{"compound": "Cu self-diffusion along the Σ13 (431)[-111] symmetric tilt grain boundary in fcc Cu", "method": "r2SCAN", "remark": "this method missed its lab check", "sum of migration energy along [-111] and any defect formation energy [eV]": 1.12, "sum of migration energy along [2-57] and any defect formation energy [eV]": 1.12, "activation energy in the easiest direction minus the bulk value [eV]": -0.84}
{"compound": "Rh bulk self-diffusion", "method": "rev-vdW-DF2", "remark": "the same calculation in r2SCAN missed its lab check", "activation enthalpy of diffusion, including any defect formation enthalpy [eV]": 3.81}